Task: estimate the transition-state theory on rev-vdW-DF2//r2SCAN+rVV10 (no better than guessing on published processes) result for the initial uptake of bis(ethylcyclopentadienyl)ruthenium after the inhibitor pentanenitrile (100 Pa; a full layer wherever it stays) on bare Ru(0001) versus methylated amorphous SiO2 (a model of SiOCH), with 2.8 Si-CH3 and 1.4 OH per nm² (P_prec = 10 Pa) (remark: this method missed its lab check on sticking probabilities; first steps on ideal surfaces, not a film's selectivity; one patch of a glass that a learned potential made; the limits are for a further step that takes 1 s or no time; the slab may have a lower form; this approach missed its lab check on selectivity; uptake on Ru(0001) is rough; uptake on SiOCH may be too high).
Answer: lower limit of log10 of the uptake rate on Ru(0001) over that on SiOCH (150 °C) 13.0 and upper limit of log10 of the uptake rate on Ru(0001) over that on SiOCH (150 °C) 16.0